DFT results

compound & space group & experiment & method & remark & enthalpy of formation [eV per atom] \\
\hline
WPt$_{12}$ & Im$\bar{3}$ & - & PBEsol & - & -0.06 \\
WMo$_{2}$Co$_{2}$ & I4mm & - & PET-OMat-S (machine-learned potential) & - & 0.09 \\
Mg$_{2}$NiAg & P4/mmm & - & HSE06 & doubtful: it includes the strain energy of another functional's geometry & -0.18 \\
BaHfP$_{2}$ & R$\bar{3}$m & - & PET-OMat-S (machine-learned potential) & - & -1.12 \\
MoNi$_{5}$ & Cmmm & - & HSE06 & doubtful: it includes the strain energy of another functional's geometry & 0.15 \\
NaSr$_{3}$PbB$_{3}$N$_{6}$ & R$\bar{3}$m & - & HSE06 & - & -0.83 \\
SrInAlGe$_{2}$ & P3m1 & - & PBEsol & - & -0.34 \\
Pb4Sn2S3Se3 & Cm & - & r2SCAN & - & -0.59 \\
Cu$_{6}$AsPS$_{4}$Se$_{4}$ & Amm2 & - & PBEsol & - & -0.19 \\
TaGa$_{2}$Al & I4/mmm & - & r2SCAN & - & -0.23 \\
Sc$_{2}$Hf$_{2}$PdPt$_{11}$ & I4/mmm & - & MS0 & doubtful: it includes the strain energy of another functional's geometry & -1.16 \\
LuBiO3 & Pnma & - & r²SCAN+D3(BJ) & - & -2.59 \\
Pd$_{6}$NiIn$_{5}$ & Immm & - & BEEF-vdW & doubtful: it includes the strain energy of another functional's geometry & -0.38 \\
barium orthotitanate & P2$_{1}$/c & formation enthalpy = -2233.4 kJ/mol (monoclinic, 298 K) & GAM & doubtful: it includes the strain energy of another functional's geometry & -2.69 \\
Nb$_{2}$Co$_{5}$Ir & I4/mmm & - & PBEsol & - & -0.26 \\
Ta$_{2}$MoFe & Fm$\bar{3}$m & - & LDA & doubtful: it includes the strain energy of another functional's geometry & -0.19 \\
auricupride (AuCu$_{3}$) & - & formation enthalpy = -26.8 kJ/mol (L12) & vdW-DF3-opt2 & doubtful: it includes the strain energy of another functional's geometry & -0.04 \\
Y$_{5}$Pt$_{4}$ & C2/m & - & PET-OMAD-S (machine-learned potential) & - & -1.07 \\
ordered Ba$_{0.5}$Ca$_{0.5}$PbSn$_{2}$O$_{6}$ & P4/mmm & - & SCAN & doubtful: it includes the strain energy of another functional's geometry & -2.03 \\
Cd$_{4}$ZnHgTe$_{6}$ & P1 & - & r2SCAN & - & -0.50 \\
PoSe3 & Im-3m & - & WC & - & 0.07 \\
ordered Mg$_{0.75}$Zn$_{0.125}$Hg$_{0.125}$Se$_{0.75}$Te$_{0.25}$ & Cm & - & HSE06 & - & -1.13 \\
Ag$_{3}$Sn & P6$_{3}$/mmc & Ag3Sn (Pmmn): formation enthalpy = -16.8 kJ/mol (298 K) & PET-MAD-S 1.6 (machine-learned potential) & - & 0.03 \\
Y$_{6}$N$_{5}$F & C2/m & - & SevenNet-0 (machine-learned potential) & - & -1.90 \\